Within PBE0-D3(BJ), the gas-phase reaction Mo(CO)5(py) → Mo(CO)5 + pyridine (py: pyridine) is found to have a Mo-N distance to the leaving ligand in the reactant of 2.294 Å, a total Wiberg-Mayer bond order to the leaving ligand of 0.30, a relaxed force constant of the bond that breaks of 113 N/m, a Bader charge on the leaving ligand in the reactant of 0.07 e and an electronic dissociation energy to unrelaxed fragments of 148 kJ/mol.
the gas-phase reaction MoO2(NEt2)2 → MoO2(NEt2) + NEt2 was studied in PBE0-D3(BJ), where its Mo-N distance to the leaving ligand in the reactant equals 1.930 Å, its total Wiberg-Mayer bond order to the leaving ligand equals 0.93, its relaxed force constant of the bond that breaks equals 375 N/m, its Bader charge on the leaving ligand in the reactant equals -0.37 e and its electronic dissociation energy to unrelaxed fragments equals 367 kJ/mol.
Within PBE0-D3(BJ), the gas-phase reaction MoCl(NMe2)4 → MoCl(NMe2)3 + NMe2 is found to have a Mo-N distance to the leaving ligand in the reactant of 1.966 Å, a total Wiberg-Mayer bond order to the leaving ligand of 0.92, a relaxed force constant of the bond that breaks of 296 N/m, a Bader charge on the leaving ligand in the reactant of -0.40 e and an electronic dissociation energy to unrelaxed fragments of 346 kJ/mol.
the gas-phase reaction MoO2Cl2(NMe3) → MoO2Cl2 + NMe3 was studied in PBE0-D3(BJ), where its Mo-N distance to the leaving ligand in the reactant equals 2.369 Å, its total Wiberg-Mayer bond order to the leaving ligand equals 0.31, its relaxed force constant of the bond that breaks equals 80 N/m, its Bader charge on the leaving ligand in the reactant equals 0.18 e and its electronic dissociation energy to unrelaxed fragments equals 157 kJ/mol.
the gas-phase reaction MoCl4(NH2) → MoCl4 + NH2 was studied in PBE0-D3(BJ), where its Mo-N distance to the leaving ligand in the reactant equals 1.869 Å, its total Wiberg-Mayer bond order to the leaving ligand equals 1.25, its relaxed force constant of the bond that breaks equals 451 N/m, its Bader charge on the leaving ligand in the reactant equals -0.25 e and its electronic dissociation energy to unrelaxed fragments equals 358 kJ/mol.
the gas-phase reaction MoO2Cl2(NCMe) → MoO2Cl2 + MeCN (NCMe: acetonitrile) was studied in PBE0-D3(BJ), where its Mo-N distance to the leaving ligand in the reactant equals 2.466 Å, its total Wiberg-Mayer bond order to the leaving ligand equals 0.18, its relaxed force constant of the bond that breaks equals 34 N/m, its Bader charge on the leaving ligand in the reactant equals 0.05 e and its electronic dissociation energy to unrelaxed fragments equals 65 kJ/mol.
Within PBE0-D3(BJ), the gas-phase reaction MoO2(NH2)2 → MoO2(NH2) + NH2 is found to have a Mo-N distance to the leaving ligand in the reactant of 1.934 Å, a total Wiberg-Mayer bond order to the leaving ligand of 0.95, a relaxed force constant of the bond that breaks of 383 N/m, a Bader charge on the leaving ligand in the reactant of -0.44 e and an electronic dissociation energy to unrelaxed fragments of 399 kJ/mol.
the gas-phase reaction MoF5(NCO) → MoF5 + NCO was studied in PBE0-D3(BJ), where its Mo-N distance to the leaving ligand in the reactant equals 1.910 Å, its total Wiberg-Mayer bond order to the leaving ligand equals 0.94, its relaxed force constant of the bond that breaks equals 389 N/m, its Bader charge on the leaving ligand in the reactant equals -0.39 e and its electronic dissociation energy to unrelaxed fragments equals 352 kJ/mol.
the gas-phase reaction Mo(NtBu)2(NEtMe)2 → Mo(NtBu)2(NEtMe) + NEtMe was studied in PBE0-D3(BJ), where its Mo-N distance to the leaving ligand in the reactant equals 1.960 Å, its total Wiberg-Mayer bond order to the leaving ligand equals 0.86, its relaxed force constant of the bond that breaks equals 330 N/m, its Bader charge on the leaving ligand in the reactant equals -0.46 e and its electronic dissociation energy to unrelaxed fragments equals 338 kJ/mol.